crystal  symmetry  system  functional  remark  result
hafnon (HfSiO₄)  -  Sb dopant on a Hf site, overall spin moment 0 μB when the defect charge is +1, 1 μB when it is 0  HISS  one charge is never the lowest (negative U); this method missed its lab check  transition level above valence band (+1/0) 4.02 eV; transition level below conduction band (+1/0) 4.19 eV
monoclinic HfO₂  -  Ta dopant on a Hf site next to a Sn dopant on a Hf site, overall spin moment 0 μB when the defect charge is +1, 1 μB when it is 0, metastable arrangement when it is 0  DD-r2SCAN  one charge is never the lowest (negative U)  transition level above valence band (+1/0) 5.02 eV; transition level below conduction band (+1/0) 1.56 eV
HfZrO₄  Cmmm, #65  Pt dopant on a Zr site  HSE06  spin-orbit coupling matters here, and is left out; less sure for a partly filled d or f shell; the host's gap may be too narrow  transition level above valence band (+1/0) 0.83 eV; transition level below conduction band (+1/0) 4.53 eV; transition level above valence band (-2/-4) 4.00 eV; transition level below conduction band (-2/-4) 1.36 eV
ZnTe  -  interstitial H, overall spin moment 0 μB when the defect charge is +1, 1 μB when it is 0  HSE06  one charge is never the lowest (negative U)  transition level above valence band (+1/0) 1.60 eV; transition level below conduction band (+1/0) 0.64 eV
ZrO2  Pca21  interstitial Cl  HSE06  a lower state may be missing; the guest may have taken a host atom's site; a charge may not be stable; the host's gap may be too narrow; this method missed its lab check  transition level above valence band (-1/-2) 4.92 eV; transition level below conduction band (-1/-2) 0.61 eV
GaN  -  Mg dopant on a Ga site next to a Fe dopant on a Ga site, minimum-energy configuration at every charge state  HSE06  not checked against measurements  transition level above valence band (0/-1) 0.59 eV; pressure coefficient of the transition level's height above the valence band (0/-1) 7 meV/GPa; pressure coefficient of the transition level's depth below the conduction band (0/-1) 31 meV/GPa
InAl₃As₄  P4̄3m, #215  N dopant on an As site, atomically ordered alloy  r2SCAN with HSE06 band edges  a charge may not be stable  transition level above valence band (0/-2) 2.10 eV; transition level below conduction band (0/-2) 0.05 eV
BN  F-43m  vacancy of B, net spin 2 μB at charge +1 and 3 μB at charge 0, in a metastable form at charge +1  HSE06  may be a broken-symmetry spin state  transition level above valence band (+1/0) 0.21 eV; transition level below conduction band (+1/0) 5.58 eV
A-type La₂O₃  -  Ni dopant on a La site, overall spin moment 1 μB when the defect charge is -2, 0 μB when it is -3  DD-r2SCAN  it has rearranged away from the named sites; a lower electronic state was found  transition level above valence band (-2/-3) 5.21 eV; transition level below conduction band (-2/-3) 0.82 eV